Calculated properties

Sr2HfSnO6 (P4/m, No. 83) by DFT (PBEsol) → lowest zone-centre optic mode frequency (negative when imaginary) 54.98 cm^-1, ⟨ε_∞⟩ 4.301, mean long-wavelength refractive index 2.074, optical birefringence (extraordinary minus ordinary) 0.008
MoNi2Al (Fm-3m) by revPBE → electronic density of states near the Fermi level (within about 0.2 eV) 0.868 states/eV per atom, average electron speed at the Fermi level 3.076 10⁵ m/s